{"compound": "R8 silicon", "space_group": "R-3", "method": "WC", "E − E(diamond structure) [meV atom⁻¹]": 121.8}
{"compound": "C (carbon)", "space_group": "P4_32_12", "method": "non-SCC DFTB (tight binding)", "E − E(diamond structure) [meV atom⁻¹]": 1055}